When NaMnO2 (β, Pmmn) is measured, the density is 4.2 g/cm³. α-NaMnO2 (space group C2/m) was studied in PBE+U, where its ρ equals 4.01 g cm⁻³.
Within DFT-r2SCAN, BaSrTa2O6 (space group P4/mmm) is found to have a ρ of 8.47 g cm⁻³, a decomposition energy ΔEd (compound minus competing phases) of 55 meV/atom, a cohesive energy Ec of 6.81 eV atom⁻¹ and a DOS at EF of 0.23 per eV per atom.
BaNiC2 (space group P-6m2) was studied in r2SCAN+rVV10, where its ρ equals 3.62 g cm⁻³, its cohesive energy Ec equals 5.61 eV atom⁻¹ and its DOS at EF equals 0.064 per eV per atom.
Cs2HgTe4 (space group I-42d) was studied in r2SCAN+rVV10, where its ρ equals 5.08 g cm⁻³, its decomposition energy ΔEd (compound minus competing phases) equals 58 meV/atom and its cohesive energy Ec equals 2.42 eV atom⁻¹.
Be11C4N2 (space group I4/mmm) was studied in DFT-r2SCAN, where its ρ equals 2.33 g cm⁻³ and its cohesive energy Ec equals 5.33 eV atom⁻¹.
Within r2SCAN+rVV10, La3I5 (space group C2/m) is found to have a ρ of 5.80 g cm⁻³, a decomposition energy ΔEd (compound minus competing phases) of 53 meV/atom, a cohesive energy Ec of 4.00 eV atom⁻¹ and a DOS at EF of 0.52 per eV per atom.
UAuSi (space group P-6m2) was studied in DFT-r2SCAN, where its ρ equals 12.04 g cm⁻³, its decomposition energy ΔEd (compound minus competing phases) equals -22 meV/atom, its cohesive energy Ec equals 5.01 eV atom⁻¹ and its DOS at EF equals 0.75 per eV per atom.
Within DFT-r2SCAN, CaMg2P2 (space group P-3m1) is found to have a ρ of 2.32 g cm⁻³, a decomposition energy ΔEd (compound minus competing phases) of -109 meV/atom and a cohesive energy Ec of 3.60 eV atom⁻¹.
Measurements on Mn2SiSe4 (Pnma) find a density of 4.66 g/cm³ (orthorhombic, X-ray density). Within r2SCAN+rVV10, Mn2SiSe4 (space group Pnma) is found to have a ρ of 4.78 g cm⁻³, a decomposition energy ΔEd (compound minus competing phases) of -1 meV/atom and a cohesive energy Ec of 3.97 eV atom⁻¹.
Ni2Al2Si (space group P-3m1) was studied in DFT (LDA), where its ρ equals 5.28 g cm⁻³ and its DOS at EF equals 0.24 per eV per atom.
Lu2NiSn6 (space group Cmmm) was studied in DFT-PBE, where its ρ equals 8.65 g cm⁻³, its decomposition energy ΔEd (compound minus competing phases) equals -9 meV/atom, its cohesive energy Ec equals 3.95 eV atom⁻¹ and its DOS at EF equals 0.38 per eV per atom.
TlAgTe2 (space group I-42d) was studied in r2SCAN+rVV10, where its ρ equals 6.82 g cm⁻³, its decomposition energy ΔEd (compound minus competing phases) equals 70 meV/atom, its cohesive energy Ec equals 2.75 eV atom⁻¹ and its DOS at EF equals 0.01 per eV per atom.
Sc2IrC2 (space group I4/mmm) was studied in DFT-r2SCAN, where its ρ equals 7.58 g cm⁻³, its decomposition energy ΔEd (compound minus competing phases) equals 223 meV/atom, its cohesive energy Ec equals 6.58 eV atom⁻¹ and its DOS at EF equals 0.55 per eV per atom.
Within DFT-r2SCAN, Be3Ti5Ta2N9 (space group R3m) is found to have a ρ of 7.28 g cm⁻³, a cohesive energy Ec of 6.54 eV atom⁻¹ and a DOS at EF of 0.272 per eV per atom.
12R-Rb2LiFeF6 (space group R-3m) was studied in r2SCAN+U, where its ρ equals 4.05 g cm⁻³ and its decomposition energy ΔEd (compound minus competing phases) equals -10 meV/atom.
RbGdO2 (space group R-3m) was studied in DFT-PBE, where its ρ equals 6.29 g cm⁻³, its decomposition energy ΔEd (compound minus competing phases) equals -82 meV/atom and its cohesive energy Ec equals 5.30 eV atom⁻¹.
Na3Fe2N4 (space group P-1) was studied in DFT-r2SCAN, where its ρ equals 3.24 g cm⁻³, its decomposition energy ΔEd (compound minus competing phases) equals 25 meV/atom and its cohesive energy Ec equals 3.69 eV atom⁻¹.
YFe2H4 (space group I4_1/a) was studied in DFT-r2SCAN, where its ρ equals 5.47 g cm⁻³, its decomposition energy ΔEd (compound minus competing phases) equals 203 meV/atom, its cohesive energy Ec equals 3.47 eV atom⁻¹ and its DOS at EF equals 0.26 per eV per atom.
ScTiFe4 (space group F-43m) was studied in DFT-r2SCAN, where its ρ equals 6.27 g cm⁻³, its decomposition energy ΔEd (compound minus competing phases) equals -10 meV/atom, its cohesive energy Ec equals 4.78 eV atom⁻¹ and its DOS at EF equals 0.41 per eV per atom.
Within DFT-PBE, Ta3Co2B5 (space group C2/m) is found to have a ρ of 11.90 g cm⁻³, a decomposition energy ΔEd (compound minus competing phases) of 28 meV/atom, a cohesive energy Ec of 7.23 eV atom⁻¹ and a DOS at EF of 0.44 per eV per atom.
Within DFT-PBE, Mg2MnCo3 (space group P6_3/mmc) is found to have a ρ of 5.80 g cm⁻³, a decomposition energy ΔEd (compound minus competing phases) of 28 meV/atom, a cohesive energy Ec of 3.66 eV atom⁻¹ and a DOS at EF of 0.98 per eV per atom.
Within DFT-PBE, Li2ZnAl (space group F-43m) is found to have a ρ of 2.94 g cm⁻³, a decomposition energy ΔEd (compound minus competing phases) of -31 meV/atom, a cohesive energy Ec of 2.17 eV atom⁻¹ and a DOS at EF of 0.24 per eV per atom.
Within DFT-r2SCAN, MnGeTe3 (space group C2/m) is found to have a ρ of 5.60 g cm⁻³, a decomposition energy ΔEd (compound minus competing phases) of 1 meV/atom, a cohesive energy Ec of 3.05 eV atom⁻¹ and a DOS at EF of 0.41 per eV per atom.
K2BeICl3 (space group P2_1) was studied in DFT-r2SCAN, where its ρ equals 2.44 g cm⁻³, its decomposition energy ΔEd (compound minus competing phases) equals 26 meV/atom and its cohesive energy Ec equals 3.36 eV atom⁻¹.
Ca4FeO5 (space group C2/m) was studied in r2SCAN+U, where its ρ equals 3.80 g cm⁻³.
Experimentally, Na2O (Fm-3m) has a density of 2.39 g/cm³ (298 K) and a cohesive energy of 3.03 eV per atom (heats of formation). Within DFT-r2SCAN, Na2O (space group P4/nmm) is found to have a ρ of 2.52 g cm⁻³, a decomposition energy ΔEd (compound minus competing phases) of 107 meV/atom and a cohesive energy Ec of 2.91 eV atom⁻¹.
KCoFe3O7 (space group P3) was studied in r2SCAN+U, where its ρ equals 4.01 g cm⁻³.
Within r2SCAN+D4, C2NS4 (space group P1) (no spin) is found to have a ρ of 1.75 g cm⁻³.
K4Os2TaNbO12 (space group I4_1/amd) was studied in r2SCAN+rVV10, where its ρ equals 6.84 g cm⁻³, its decomposition energy ΔEd (compound minus competing phases) equals -7 meV/atom and its cohesive energy Ec equals 5.73 eV atom⁻¹.
Within r2SCAN+U, VSiF6 (space group R-3) is found to have a ρ of 3.48 g cm⁻³ and a decomposition energy ΔEd (compound minus competing phases) of -47 meV/atom.
Experiment gives Re (P63/mmc) a density of 21 g/cm³ (hex) and a cohesive energy of 774 kJ/mol (0 K). Within DFT-PBE, hcp rhenium is found to have a ρ of 20.68 g cm⁻³, a decomposition energy ΔEd (compound minus competing phases) of 0 meV/atom, a cohesive energy Ec of 7.84 eV atom⁻¹ and a DOS at EF of 0.78 per eV per atom.
Within DFT-PBE, Ta6InSn (space group Pm-3) is found to have a ρ of 14.51 g cm⁻³, a decomposition energy ΔEd (compound minus competing phases) of 72 meV/atom, a cohesive energy Ec of 6.73 eV atom⁻¹ and a DOS at EF of 1.67 per eV per atom.